First-principles data

Calculations on Ba2GeTe2Se2 (space group P21/m) with r²SCAN+rVV10 yield a hole effective mass along the b axis of 0.27 mₑ, a hole effective mass perpendicular to the ab plane of 1.2 mₑ and an a-axis hole mass mh,a of 1.3 mₑ. Calculations on Cs2CmF6 (space group P-3m1, No. 164) with DFT (r2SCAN) yield a hole effective mass mh* in the (001) plane of 25 mₑ. With DFT (r2SCAN), we obtain for BaLa2S5Zn (space group I4/mcm, No. 140) a hole effective mass mh* in the (001) plane of 0.87 mₑ and an effective mass of holes in the c direction of 0.80 mₑ. Calculations on NaPSn (space group P63mc, No. 186) with r²SCAN+rVV10 yield a hole effective mass mh* in the (001) plane of 3.8 mₑ and an effective mass of holes in the c direction of 0.17 mₑ. With r²SCAN+rVV10, we obtain for ilmenite-type O3SbTl a hole effective mass mh* in the (001) plane of 0.99 mₑ and an effective mass of holes in the c direction of 0.70 mₑ. Calculations on B7FMn3O13 boracite with r²SCAN+U yield a hole effective mass mh* in the (001) plane of 17 mₑ and an effective mass of holes in the c direction of 40 mₑ. With DFT (r2SCAN), we obtain for Bi3TiTaO9 (space group P21) an a-axis hole mass mh,a of 1.6 mₑ and a hole effective mass along the b axis of 4.8 mₑ. With DFT (r2SCAN), we obtain for Ag2F4Mg (space group I4/mmm, No. 139) a hole effective mass mh* in the (001) plane of 5.0 mₑ and an effective mass of holes in the c direction of 28 mₑ. Calculations on AgFPoSr (space group P4/nmm, No. 129) with DFT (r2SCAN) yield a hole effective mass mh* in the (001) plane of 0.36 mₑ. With DFT (r2SCAN), we obtain for F5OSn2 (space group C2/m, No. 12) a hole effective mass along the b axis of 1.1 mₑ, a hole effective mass at 12° from the a axis of 4.1 mₑ and a hole mass 12° off the ab-plane normal of 13 mₑ. With r²SCAN+rVV10, we obtain for Nb4P2S21 (space group C2, No. 5) an effective mass of holes in the c direction of 3.2 mₑ and a hole effective mass along the b axis of 7.8 mₑ. With r²SCAN+U, we obtain for BaCoLu2O5 (space group Pnma, No. 62) an a-axis hole mass mh,a of 19 mₑ and a hole effective mass along the b axis of 48 mₑ. Calculations on CsF6HfLi (space group P-31c, No. 163) with DFT (r2SCAN) yield a hole effective mass mh* in the (001) plane of 6.2 mₑ and an effective mass of holes in the c direction of 2.8 mₑ. With DFT (r2SCAN), we obtain for AuRhS2 (space group R-3m, No. 166) a hole effective mass mh* in the (001) plane of 1.6 mₑ and an effective mass of holes in the c direction of 0.46 mₑ. With r²SCAN+U, we obtain for BMg2O5Ti (space group Pbam, No. 55) an effective mass of holes in the c direction of 9.7 mₑ. With r²SCAN+U+rVV10, we obtain for CoI4Li2 (space group I-42m, No. 121) a hole effective mass mh* in the (001) plane of 2.4 mₑ and an effective mass of holes in the c direction of 2.0 mₑ. With DFT (r2SCAN), we obtain for B6Ba7GeO18 (space group R-3, No. 148) a hole effective mass mh* in the (001) plane of 12 mₑ and an effective mass of holes in the c direction of 12 mₑ. With r²SCAN+rVV10, we obtain for RbCaICl2 (space group P4/mmm) a hole effective mass mh* in the (001) plane of 3.8 mₑ and an effective mass of holes in the c direction of 0.95 mₑ. With DFT (r2SCAN), we obtain for Na3Sc2InO6 (space group C2/m) a mh* (7° from a*) of 2.7 mₑ, a hole effective mass along the b axis of 3.2 mₑ and a hole mass 7° off the c-axis of 8.4 mₑ. With DFT (r2SCAN), we obtain for Li2O15U3V2 (space group I41/amd, No. 141) a hole effective mass mh* in the (001) plane of 12 mₑ. Calculations on Tl3Tb2YS6 (space group C2/m) with r²SCAN+rVV10 yield a hole effective mass perpendicular to the ab plane of 0.20 mₑ, a hole effective mass along the b axis of 0.59 mₑ and an a-axis hole mass mh,a of 0.59 mₑ. Calculations on BrCr3I6Te (space group P3m1, No. 156) with r²SCAN+U+rVV10 yield a hole effective mass mh* in the (001) plane of 1.9 mₑ and an effective mass of holes in the c direction of 1.0 mₑ. Calculations on Cl6CrSr2 (space group P21/c, No. 14) with r²SCAN+U+rVV10 yield a hole effective mass along the b axis of 14 mₑ and a hole effective mass at 10° from [10−1] of 30 mₑ. With DFT (r2SCAN), we obtain for Ca2PF (space group Pmmn) an a-axis hole mass mh,a of 0.17 mₑ and a hole effective mass along the b axis of 1.9 mₑ. Calculations on Mn(BH4)2 (space group I41/acd) with DFT (r2SCAN) yield a hole effective mass mh* in the (001) plane of 8.0 mₑ and an effective mass of holes in the c direction of 6.4 mₑ. With r²SCAN+rVV10, we obtain for C6H9AsO6 (space group R3c, No. 161) a hole effective mass mh* in the (001) plane of 8.1 mₑ and an effective mass of holes in the c direction of 12 mₑ. With DFT (r2SCAN), we obtain for KLaO2 (space group P63/mmc, No. 194) a hole effective mass mh* in the (001) plane of 2.2 mₑ and an effective mass of holes in the c direction of 6.9 mₑ. With r²SCAN+U, we obtain for CoNbO6Ti (space group P42nm, No. 102) a hole effective mass mh* in the (001) plane of 1.9 mₑ and an effective mass of holes in the c direction of 2.0 mₑ. With r²SCAN+rVV10, we obtain for Tl3SmY2Se6 (space group C2/m) a hole effective mass perpendicular to the ab plane of 0.17 mₑ, an a-axis hole mass mh,a of 0.43 mₑ and a hole effective mass along the b axis of 0.43 mₑ. With r²SCAN+rVV10, we obtain for H8Mg5O9 (space group P-3m1, No. 164) a hole effective mass mh* in the (001) plane of 2.1 mₑ. With r²SCAN+rVV10, we obtain for Br2Cs6H3I (space group C2/m, No. 12) a hole effective mass along the b axis of 9.4 mₑ, a hole mass 17° off the ab-plane normal of 13 mₑ and a hole effective mass at 17° from the a axis of 18 mₑ. Calculations on K2CrCl5·H2O (space group Pnma, No. 62) with r²SCAN+U yield an a-axis hole mass mh,a of 4.5 mₑ, an effective mass of holes in the c direction of 4.5 mₑ and a hole effective mass along the b axis of 42 mₑ.